Task: estimate the HSE06+D3 result for an isolated sheet of zirconium sulfide (ZrS$_{2}$) (R$\bar{3}$m, No. 166) (2L).
Answer: average nearest-neighbour interatomic distance 2.557 Å, thickness d from the bottommost to the topmost atom 9.002 Å and mean layer spacing 6.127 Å

Task: estimate the DFT-PBEsol result for the (010) surface of iron antimonide (FeSb$_{2}$) (Pnnm, No. 58) (6.4 Å thick film).
Answer: average nearest-neighbour interatomic distance 2.519 Å, slab thickness between the outermost nuclei 5.292 Å and shortest interatomic distance 2.509 Å

Task: estimate the DFT-r2SCAN result for the (010) surface of Ga4NP2As (Cm) (7.4 Å film).
Answer: average nearest-neighbour interatomic distance 2.131 Å, slab thickness between the outermost nuclei 6.285 Å and shortest interatomic distance 1.866 Å

Q: What does DFT-r2SCAN give for the (010) surface of lanthanum platinum germanide (La$_{3}$Pt$_{2}$Ge$_{4}$) (C2/m, No. 12) (6.5 Å thick film)?
A: The average nearest-neighbour interatomic distance is 2.654 Å, the slab thickness between the outermost nuclei is 4.637 Å and the shortest interatomic distance is 2.391 Å.

Task: estimate the DFT-PBEsol result for the (100) surface of zirconium cobalt phosphide (ZrCo$_{2}$P$_{2}$) (I4/mmm, No. 139) (5.5 Å thick film).
Answer: average nearest-neighbour interatomic distance 2.248 Å, slab thickness between the outermost nuclei 4.068 Å and shortest interatomic distance 2.115 Å

Q: What does DFT-PBEsol give for the (110) surface of FeCo4 (I4/m) (8.8 Å film)?
A: The average nearest-neighbour interatomic distance is 2.378 Å, the slab thickness between the outermost nuclei is 7.523 Å and the shortest interatomic distance is 2.325 Å.

Q: What does DFT-r2SCAN give for the (10$\bar{1}$1) surface of gallium antimonide (GaSb) (R$\bar{3}$m, No. 166) (11.1 Å thick film)?
A: The average nearest-neighbour interatomic distance is 2.637 Å, the slab thickness between the outermost nuclei is 9.407 Å and the shortest interatomic distance is 2.462 Å.

Q: What does DFT-r2SCAN give for the (001) surface of intermetallic Ta$_{2}$Cr (I4/mmm, No. 139) (19.3 Å thick film)?
A: The average nearest-neighbour interatomic distance is 2.647 Å, the slab thickness between the outermost nuclei is 17.44 Å and the shortest interatomic distance is 2.592 Å.

Q: What does DFT-HSE06 give for the (100) surface of strontium titanium platinum oxide (Sr$_{2}$TiPtO$_{6}$) (I4/m, No. 87) (11.0 Å thick film)?
A: The average nearest-neighbour interatomic distance is 2.008 Å, the slab thickness between the outermost nuclei is 10.60 Å and the shortest interatomic distance is 1.730 Å.

Task: estimate the DFT-r2SCAN result for the (100) surface of Pb$_{3}$Sn$_{2}$SSe$_{4}$ (I4/mmm, No. 139) (4.2 Å thick film).
Answer: average nearest-neighbour interatomic distance 2.776 Å, slab thickness between the outermost nuclei 3.258 Å and shortest interatomic distance 2.718 Å

Q: What does DFT-r2SCAN give for the (110) surface of intermetallic CaLaInGa (F$\bar{4}$3m, No. 216) (8.0 Å thick film)?
A: The average nearest-neighbour interatomic distance is 3.245 Å and the slab thickness between the outermost nuclei is 5.682 Å.

Task: estimate the DFT-PBEsol result for a (10$\bar{1}$0) thin film of intermetallic Sr$_{2}$Pt$_{3}$Zn$_{6}$ (approximately 13 Å thick, indexed in the ordered unit cell, with Ag on the outermost Pt sites).
Answer: average nearest-neighbour interatomic distance 2.638 Å, thickness d from the bottommost to the topmost atom 12.05 Å and separation between a replacement atom and the closest atom in the rest of the thin film 2.552 Å

Q: What does DFT-PBEsol give for the (11-20) surface of Ti2RhNiSb2 (R3m) (4.2 Å film)?
A: The average nearest-neighbour interatomic distance is 2.394 Å, the slab thickness between the outermost nuclei is 2.582 Å and the shortest interatomic distance is 2.295 Å.

Task: estimate the DFT-r2SCAN result for the (10-10) surface of Ti3TaSn2 (P-3m1) (8.1 Å film).
Answer: average nearest-neighbour interatomic distance 2.747 Å, slab thickness between the outermost nuclei 7.057 Å and shortest interatomic distance 2.720 Å

Q: What does DFT-PBEsol give for the (100) surface of indium gold antimonide (InAu$_{2}$Sb) (Pmmn, No. 59) (4.3 Å thick film)?
A: The average nearest-neighbour interatomic distance is 2.759 Å, the slab thickness between the outermost nuclei is 3.824 Å and the shortest interatomic distance is 2.754 Å.

Task: estimate the DFT-PBEsol result for the (101) surface of Ni8P (I4/mmm) (9.4 Å film).
Answer: average nearest-neighbour interatomic distance 2.336 Å, slab thickness between the outermost nuclei 8.162 Å and shortest interatomic distance 2.238 Å